formula & space group & system & functional & remark & result \\
\hline
monoclinic CuAgCdI$_{4}$ & C2 & - & GGA-PBEsol & - & hole mass (harmonic mean over directions) 0.551 m_e; energy of mixing from Ag2CdI4 and Cu2CdI4 in the I-42m structure -0.867 meV/atom \\
monoclinic ZrTaSn$_{2}$Se$_{8}$ & P2/m & - & rVV10 & - & density of states within about 0.4 eV of the Fermi level 0.346 states/eV per atom; shear modulus (Hill average) 16.48 GPa; Young's modulus (Hill average) 42.51 GPa; Poisson's ratio (Hill average) 0.290 \\
Ti2BiSb & P21 & - & HSE12s & - & density of states within about 0.4 eV of the Fermi level 0.461 states/eV per atom; energy of mixing from TiBi and TiSb in the P213 structure 6.700 meV/atom \\
triclinic Pb$_{6}$SnPTe$_{6}$ & P1 & dopants close together & GGA-PBEsol & - & calculated gap between filled and empty levels 0.000 eV \\
Ti6InBi & Amm2 & neutral Bi vacancy, 32-atom cell, from the pure elements & PET-OMat-S (machine-learned potential) & - & formation energy 3.03 eV \\
tetragonal MnFe$_{5}$PdNi$_{3}$ & P4mm & - & GGA-PBEsol & doubtful & bulk modulus 202 GPa \\
K2 P1 Rb1 & Fm-3m, No. 225 & (110) face, film thickness 11.2 Å & r²SCAN & - & surface energy 0.31 J/m² \\
hexagonal U$_{3}$Fe$_{2}$PtGa$_{3}$ & P$\bar{6}$ & - & PBEsol+SOC & - & density of states within about 0.4 eV of the Fermi level 1.679 states/eV per atom; largest spin moment on one atom 0.911 μB; largest orbital moment on one atom, in size 0.894 μB; energy of mixing from UPtGa and UFeGa in the P-62m structure 6.720 meV/atom \\
hexagonal TiCrP & P$\bar{6}$2m & - & HSE & - & density of states within about 0.4 eV of the Fermi level 0.386 states/eV per atom \\
trigonal Pb$_{5}$SnSe$_{6}$ & P$\bar{3}$m1 & neutral Pb vacancy (site 1 of 3), 36-atom supercell, elemental reference states & r²SCAN & - & formation energy 1.87 eV \\
tetragonal GaAl$_{2}$N$_{3}$(100) slab & I$\bar{4}$m2 & 7.8 Å thin film & SevenNet-l3i5 (machine-learned potential) & - & surface energy 2.06 J/m² \\
monoclinic Ga$_{4}$Al$_{2}$N$_{5}$P & Cm & S substituting for P, 1 in every 6 substituted & HSE & - & calculated widest gap near the Fermi level 0.730 eV; calculated gap between filled and empty levels 0.000 eV \\
Al4PAsSb2 & P3m1 & Ga substituting for Al (next to 1 As and 3 Sb), 1 in 36 & HSE & - & calculated widest gap near the Fermi level 1.048 eV; calculated gap between filled and empty levels 1.048 eV \\
rhombohedral Ga$_{8}$P$_{3}$As$_{5}$ & R3m & neutral O interstitial defect, 48-atom simulation cell & r2SCAN0 & - & calculated widest gap near the Fermi level 2.512 eV; calculated gap between filled and empty levels 2.512 eV \\
LaH2Cl & C2/m & - & HSE06+D3 & - & calculated band gap 3.18 eV \\
Ag2CuAl2 & Imm2 & (010) surface, 7.5 Å film & LDA & - & density of states within about 0.2 eV of the Fermi level 0.438 states/eV per atom \\
monoclinic TiIrAu(100) slab & C2/m & 4.4 Å thin film & HSE & doubtful & density of states within about 0.2 eV of the Fermi level 0.492 states/eV per atom \\
trigonal TiMo$_{3}$C$_{2}$N$_{2}$ & P3m1 & neutral Mo vacancy (site 1 of 3), 32-atom simulation cell & HLE17 & - & density of states within about 0.4 eV of the Fermi level 0.471 states/eV per atom; spin polarisation near the Fermi level 6.92 %; largest spin moment on one atom 0.794 μB \\
cubic PtCu$_{3}$ & Pm$\bar{3}$m & Re substituting for Cu, 1 in every 24 substituted & HISS & - & density of states within about 0.4 eV of the Fermi level 0.210 states/eV per atom \\
monoclinic Sc$_{2}$BiSbTe$_{6}$ & Cm & freestanding sheet, 2-layer stack & rev-vdW-DF2 & doubtful & electron affinity 4.61 eV \\
tetragonal Pd$_{3}$Te$_{4}$ & I4$_{1}$/amd & Pt substituting for Pd (4-fold site), 1 in every 12 substituted & GGA-PBEsol & - & density of states within about 0.4 eV of the Fermi level 0.542 states/eV per atom \\
AgS2TaO7 & Cmcm & - & r2SCAN-L & - & calculated band gap 2.57 eV \\
monoclinic NbV$_{3}$O$_{10}$ & Pm & - & r2SCAN+D3(BJ) & - & hole mass (harmonic mean over directions) 2.171 m_e \\
In2V2O7 & C2/m & (110) surface, 15.4 Å film & vdW-DF-cx & - & ionization potential 5.62 eV \\